Calculated properties

H2 adsorbed on methylated amorphous SiO2 (a model of SiOCH), with 2.8 Si-CH3 and 1.4 OH per nm², carrying the product of O-H* + Mo(C6H6)2 → O-Mo(C6H6)(C6H6·H)* (1.45 nm² surface unit cell) was studied in r²SCAN+rVV10 (remark: one patch of a glass that a learned potential made; the slab may have a lower form), where its closest H···H contact between the adsorbed molecule and the surface equals 2.39 Å and its Bader charge of the adsorbate equals 0.00 e. Dimethylbis(methylcyclopentadienyl)hafnium adsorbed on a full inhibitor layer of (dimethylamino)trimethylsilane (bound by SiMe3(NMe2) → SiC5H14N* + ½ H2; 1.9 per nm²) on clean Ru(0001) (1.57 nm² surface unit cell) was studied in transition-state theory on rev-vdW-DF2//r²SCAN+rVV10 (remark: not checked against measurements; with estimated vibrations), where its log10 k_des (k_des in s⁻¹) for desorption of the intact molecule at 150 °C equals 11.9. The reaction Ru(dmbd)(CO)3 → C9H9O3Ru* + H* (by C-H scission; Ru(dmbd)(CO)3 = tricarbonyl(2,3-dimethylbutadiene)ruthenium) on bare NiSi(010) slab cut from the Pnma cell with b as its shortest edge (1.13 nm² supercell, gas pressure 10 Pa) was studied in transition-state theory on optB88-vdW//r²SCAN+rVV10 (remark: r2SCAN+rVV10 missed its lab check on sticking probabilities; a lower path may exist; a lower, reacted state exists; assumes that the H is carried off; includes a rearrangement of the surface; the slab has a lower form), where its log10 of the net turnover frequency in s⁻¹ at 150 °C, neglecting competing reactions equals 0.2, its log10 of the net turnover frequency in s⁻¹ at 250 °C, neglecting competing reactions equals 2.5, its log10 of the net turnover frequency in s⁻¹ at 350 °C, neglecting competing reactions equals 1.7 and its log10 of the net turnover frequency in s⁻¹ at 450 °C, neglecting competing reactions equals 1.1. Within transition-state theory on rev-vdW-DF2//r²SCAN+rVV10, the reaction [C9H15N2]* + Ru(tmm)(CO)3 → [C9H15N2]Ru(tmm)(CO)2* + CO (Ru(tmm)(CO)3 = tricarbonyl(trimethylenemethane)ruthenium) at a full inhibitor layer of 1,3-diisopropylimidazol-2-ylidene (bound by IiPr → C9H15N2* + ½ H2; 1.7 per nm²) on clean TiN(100) (1.78 nm² supercell, gas pressure 10 Pa) (remark: not checked against measurements; from a constrained structure, not a true saddle; its electronic state is in doubt; the final products' energy is unknown; with estimated vibrations) is found to have a log10 of the net turnover frequency in s⁻¹ at 150 °C, neglecting competing reactions of -49.1, a log10 of the net turnover frequency in s⁻¹ at 250 °C, neglecting competing reactions of -40.2 and a log10 of the net turnover frequency in s⁻¹ at 350 °C, neglecting competing reactions of -34.1.